Computed values

| Formula | Space group | Theory | Remark | ΔE_mix vs. Fm-3m Ni and Fm-3m Fe [meV atom⁻¹] |
|---|---|---|---|---|
| L12 Fe3Ni | Pm-3m | MEAM (force field) | - | -11.07 |
| tetrataenite (FeNi) | - | DFT-PBE | doubtful: the cell and its end members may not have kept one structure | -138.8 |